Simulation summary

Compound & Symmetry & Case & Method & Remark & Result \\
\hline
ZrTiSn$_2$S$_8$ & P2 & sheet, 1 layer & LDA & - & IP 6.68 eV \\
Al$_2$Cu & P$\bar{3}$m1 & neutral Al$_\text{Cu}$, 27-atom cell, Al-rich & PBEsol & doubtful & defect formation energy 0.24 eV \\
TaSiC$_2$ & P3m1 & neutral V$_\text{C}$ (next to 4 Ta), 32-atom cell, from the pure elements & PBE & - & defect formation energy 0.69 eV \\
KPd₆Rb₃Te₈ & C2, no. 5 & - & PBE & - & mean Rb–neighbor distance (15 nearest neighbors) 3.991 Å; mean K–neighbor distance (15 nearest neighbors) 3.960 Å \\